Simulation summary

- alpha-TeO2 (P41212), Ir on Te's site: HSE minimum Ir–O interatomic distance in charge state +2 1.76 Å, off-center displacement of Ir (charge state +2) 0.34 Å, minimum Ir–O interatomic distance in charge state +1 1.76 Å, off-center displacement of Ir (charge state +1) 0.34 Å, minimum Ir–O interatomic distance in charge state 0 1.82 Å, off-center displacement of Ir (charge state 0) 0.26 Å